Computed values

Sr4Pd3Ga in No. 25 was studied in r2SCAN, where its mean Bader basin volume V_Bader of Sr equals 22.0 Å3, its mean Bader basin volume V_Bader of Pd equals 35.7 Å3 and its mean Bader basin volume V_Bader of Ga equals 33.4 Å3.

Within HSE06, TbCuSi in No. 194 (remark: 4f levels left out) is found to have a theoretical Eg of 0.00 eV.

Within r2SCAN+rVV10, Ba2AuSnSe5 in No. 36 is found to have a theoretical Eg of 0.00 eV.

Within r2SCAN+U, Cu2Ti3W(PO4)6 in No. 1 is found to have a cell volume per atom of 12.8 Å3/atom.